non-crystalline InGaZnO4, O atom (bonded to 2 In and 1 Ga; 3.60 Å from the defect) at interstitial H (charge +1; as a hydroxyl; nearest metals Zn at 2.3 Å, Ga at 2.4 Å, Zn at 2.8 Å, In at 3.0 Å and Ga at 3.1 Å) by DFT-r2SCAN (remark: such values missed their lab check; a learned potential made the glass; the structure isn't a minimum in HSE06; includes a lasting rearrangement of the glass) → C_Q(¹⁷O) 4.00 MHz, asymmetry parameter η of the electric field gradient tensor 0.57